* RaAs$_3$ in C2/m, monoclinic: HSE density of states within about 0.4 eV of the Fermi energy 0.040 states/eV per atom
* MnCoPtGa, slab model of the (110) surface, thickness ≈ 8 Å, Fe substituted for the outermost Co: GGA-PBEsol magnetic moment 1.3 Bohr magnetons per atom